First-principles data

Formula	Case	Method	Remark	Result
gas-phase reaction between WO₂Cl₂ and GeH₂ yielding the insertion product WO₂(GeH₂Cl)Cl	-	transition-state theory with Eckart tunneling on PW6B95-D3(BJ)//ωB97X-D3(BJ)	the same calculation in ωB97M-V missed its lab check on rates; in ωB97M-V at 300 °C it's limited by collisions, so only an upper bound; overstated, as the saddle lies below the reactants; may be far slower at low pressure	log10 of the rate constant in cm³ molecule⁻¹ s⁻¹ (100 °C, high-pressure limit) -9.5; log10 of the rate constant in cm³ molecule⁻¹ s⁻¹ (200 °C, high-pressure limit) -9.5; log10 of the rate constant in cm³ molecule⁻¹ s⁻¹ (300 °C, high-pressure limit) -9.4; log10 of the rate constant in cm³ molecule⁻¹ s⁻¹ (400 °C, high-pressure limit) -9.4
amorphous Si₃N₄ with F and NH surface densities of 4.3 and 4.3 nm⁻², respectively	etch step H(g) → H (on the site's neighbour N), with none of the surface's bonds parted (the first reaction of H• near the Si-N back bond (to *NH) of (*N)2(*NH)SiF), near the site: one N that starts bonded to H at 1.01, Si at 1.69 and Si at 1.71 Å, 1.16 nm² cell	r²SCAN+rVV10	not checked against measurements; one patch of a glass that a learned potential made; one site of one small amorphous model; the surface is metastable, as it has a lower form	adsorption energy before reaction (negative if bound) -0.11 eV
In-Ga-O in the amorphous phase (In:Ga at. ratio 1:5)	O atom (bonded to 3 Ga; 3.05 Å from the defect) at interstitial H (charge -1; as a hydroxyl; nearest metals Ga at 2.3 Å, Ga at 2.6 Å, In at 2.7 Å, Ga at 2.8 Å and Ga at 3.1 Å)	LAK on r²SCAN geometries	such values missed their lab check; a learned potential made the glass; metals trap two of the electrons, and in HSE06 such forms are almost never as stable as charge +1	quadrupole coupling C_Q of ¹⁷O 4.54 MHz
Ru(0001), with a full layer of H in fcc hollows	N atom (in C16H40N4Ta, which has no bond to the surface; bonded to 2 C and Ta; one of 2 alike) of reacted Ta(NtBu)(NEt2)3 (turned into C16H40N4Ta (with H from the slab, with no bond to the surface)), coverage 0.63 per nm²	RPBE ΔSCF on r²SCAN+rVV10 geometries	its lab check passed, but had no case like this; other products may be lower; the hole is probably overscreened in this small cell; a charge-transfer final state, so the main line may lie higher	core-level N 1s binding energy (from the Fermi level, calibrated to one measured line) 398.82 eV